DFT results

r2SCAN gives orthorhombic AsMgNi (space group Pnma) (substrate: KTaO3(001)) a strain at the best simple match to KTaO3(001) of 2.2 % and a smallest cell that fits KTaO3(001) within 2% of 96 Å².